Simulation summary

Experiment gives RbBr (Fm-3m) a C44 of 3.8 GPa (cubic, single crystal, 300 K).
Task: estimate the r2SCAN+rVV10 result for rocksalt RbBr in Fm-3m.
Answer: C33 40.4 GPa, C44 3.6 GPa and C66 3.6 GPa